LiLa2AuO2Te2 (P-4m2); r2SCAN+D4; volume 21.5 Å³ per atom
Sn2S (tin sulfide) (P63/mmc); hybrid DFT (HSE06); lowest optical phonon at the zone centre (negative if imaginary) -30.85 cm⁻¹
Cu2IrAg intermetallic (P4/mmm); r2SCAN+SOC; volume 13.5 Å³ per atom
Cs3Rb2CuSb2 (cesium rubidium copper antimonide) (R-3m), +3% shear strain between [0001] and [11-20]; DFT-PBEsol; static dielectric constant 14.8
Pt10SnGe (P-1); MACE-MPA-0 (machine-learned potential); lowest optical phonon at the zone centre (negative if imaginary) 27.84 cm⁻¹
plutonium(III) chloride (P63/m), +1.5% biaxial strain in the (0001) plane; hybrid DFT (HSE06) (remark: doubtful); calculated band gap 0.00 eV
RbNa2AgO2 (Pnnm), on the lattice of RbNa2AuO2; LDA+U; calculated smallest direct gap 2.031 eV
B3N2P (I-4m2); hybrid DFT (HSE06); calculated band gap 2.38 eV
Al3PAs2 (Imm2), +1.5% biaxial strain in the (001) plane; hybrid DFT (HSE06); calculated band gap 2.00 eV
AuB3 (gold boride) (P-6m2), on the lattice of IrB3; DFT-PBEsol; resistivity times mean free path, ρλ (along c) 23.23 10⁻¹⁶ Ω m²
TiCo3Al2 intermetallic (P4/mmm); DFT (r2SCAN); lattice constant a 2.893 Å; lattice constant c 8.596 Å; density 6.433 g/cm³; mean distance to the nearest neighbour 2.487 Å; mean distance from Ti to its 8 nearest neighbours 2.502 Å
Gd3Te2Se (P-3m1); DFT (r2SCAN) (remark: not the ground state); lowest optical phonon at the zone centre (negative if imaginary) 70.82 cm⁻¹
V8NiPd (Cmmm); r2SCAN+rVV10; density of states within about 0.4 eV of the Fermi level 1.225 states/eV per atom
PdNiSi4 (R-3m); hybrid DFT (HSE06) (remark: without LO-TO splitting); highest zone-center phonon 361 cm⁻¹
MoV2S6 (molybdenum vanadium sulfide) (R-3), +2.4% uniaxial strain along [11-20]; rVV10; density of states within about 0.2 eV of the Fermi level 0.690 states/eV per atom; energy relative to the unstrained cell 4.618 meV/atom; uniaxial stress, positive in tension 3.303 GPa
ordered Zn0.5Cd0.5Sb2 (Pc); hybrid DFT (HSE06); density 5.463 g/cm³; mean distance to the nearest neighbour 2.710 Å; lattice constant a 6.082 Å; lattice constant b 6.087 Å; lattice constant c 10.92 Å; β of the conventional cell 90.64 °
FePdCu2 intermetallic (P4mm), -2% uniaxial strain along [100]; EAM (force field); volume 12.7 Å³ per atom
BaSrCa2P2O (I4mm), -0.5% uniaxial strain along [001]; DFT (LDA); energy relative to the unstrained cell 0.208 meV/atom; uniaxial stress, positive in tension -0.496 GPa
rhombohedral lanthanum orthoferrite; optB86b-vdW; density of states within about 0.2 eV of the Fermi level 0.679 states/eV per atom; spin polarisation near the Fermi level -52.85 %; largest spin moment on one atom 2.978 μB; vs observed: LaFeO3 (Pnma): ordered moment = 4.6 μB (for Fe)
W2Ag intermetallic (Fmmm); DFT (LDA); volume 15.6 Å³ per atom
YCo2BSi (I4mm); SevenNet-l3i5 (machine-learned potential); elastic constant C44 72.37 GPa; Poisson's ratio (Hill average) 0.286; longitudinal speed of sound in a polycrystal 5.982 km/s; transverse speed of sound in a polycrystal 3.274 km/s; elastic Debye temperature 460.2 K
ScAlSi (scandium aluminum silicide) (I4/mmm); SG4; volume 16.9 Å³ per atom
HfNiCuIn intermetallic (F-43m), -3% biaxial strain in the (001) plane; DFT (r2SCAN); volume 15.2 Å³ per atom
Zr4GaSnN2 (zirconium gallium tin nitride) (P-6m2); MACE-MPA-0 (machine-learned potential); elastic constant C44 84.63 GPa; Poisson's ratio (Hill average) 0.292; longitudinal speed of sound in a polycrystal 5.916 km/s; transverse speed of sound in a polycrystal 3.205 km/s; elastic Debye temperature 415.8 K